Calculated properties

formula  case  method  mean bond length from Ir to Cl [Å]  mean bond length from Ir to water [Å]  number of hydrogen bonds donated to the outer waters  number of hydrogen bonds accepted from the outer waters
[IrCl5(H2O)]⁻ in aqueous solution  octahedral structure, 2S + 1 = 2  B3LYP-D4/C-PCM with 12 explicit outer waters  2.357  2.046  2  5
[IrCl2(H2O)4]+ in aqueous media  octahedrally coordinated, singlet spin state  B3LYP-D4/C-PCM with 12 explicit outer waters  2.389  2.074  8  5